Calculations on a free-standing α-Ga2O3(01-12) slab (corundum, R-3c) with 8 cation layers (pristine surface, indexed using lattice parameters 5.0, 5.0 and 13.4 Å) with r²SCAN+rVV10 (remark: not checked against measurements) yield a mean cation–O bond length for 3-coordinate O at the surface of 1.94 Å, a Bader partial charge averaged over surface oxygen atoms bridging 3 cations of -1.26 e, a mean cation–O bond length for 4-coordinate O at the surface of 2.02 Å and a Bader partial charge averaged over surface oxygen atoms bridging 4 cations of -1.29 e.
With ωB97M-V//r²SCAN+rVV10, we obtain for C2H4 on rutile-phase SnO2(110) bearing 4.7 singly coordinated OH and 4.7 bridging OH per nm² (adsorbed as the whole molecule, 0.78 per square nanometre) (remark: not checked against measurements; depends on the slab's thickness) an E_slab+ads − E_slab − E_ads,free of -0.28 eV.
Calculations on an Au interstitial defect (Au_i) in α-quartz silicon(IV) oxide (P3_221, No. 154) (total magnetic moment 0 μB for q = +1 and 1 μB for q = 0) with HSE06 (remark: one charge is never the lowest (negative U); such values missed their lab check) yield a reorganisation energy λ for q = +1, starting at the q = 0 equilibrium geometry of 1.74 eV, a dimensionless Huang–Rhys coupling constant S for the defect relaxing in charge state +1 from its charge 0 geometry of 83, an effective phonon energy at charge +1, +1/0 configuration coordinate of 17 meV, a reorganisation energy λ for q = 0, starting at the q = +1 equilibrium geometry of 1.96 eV, a dimensionless Huang–Rhys coupling constant S for the defect relaxing in charge state 0 from its charge +1 geometry of 110 and an effective phonon energy at charge 0, +1/0 configuration coordinate of 15 meV.
With ωB97M(2)//PBE0-D3(BJ), we obtain for the gas-phase reaction Cu(acac)2 + H2 → CuH(acac) + Hacac (acac: acetylacetonato) (remark: not checked against measurements) an enthalpy change of the reaction at 298 K of 138.0 kJ/mol.
With RPBE//rev-vdW-DF2, we obtain for dissociation of adsorbed CH3NH2 into adsorbed CH3NH and an adsorbed H atom on Ni-terminated δ-Ni2Si(100) (axes b < a < c) (remark: not checked against measurements) an energy change of the surface reaction, each species adsorbed on its own of 0.37 eV.
With r2SCAN, we obtain for polar orthorhombic (Pca21) HfO2 with Ti on 6.25% of the cation sites ((001) film at -3% biaxial strain, one quasi-random Hf30Ti2O64 cell, lowest unconstrained path found for polarization reversal in 32 formula units) (remark: not checked against measurements; the path passes a structure below both polar states) a ferroelectric switching barrier of 27.4 meV per formula unit.
Calculations on the reaction SiBr2Cl* → SiBr2* + Cl* on Si-terminated C49-TiSi2(021) (axes a < c < b) with rev-vdW-DF2 (remark: not checked against measurements) yield an energy change of the surface reaction, each species adsorbed on its own of -0.66 eV.
With LAK on r²SCAN geometries, we obtain for 3C-SiC (F-43m) with As on 6.25% of the Si sites (3.0×10²¹ cm⁻³) (periodic array of neutral dopants, at the undoped r2SCAN lattice, no spin-orbit coupling) (remark: not checked against measurements) a calculated host bandgap before doping of 2.134 eV.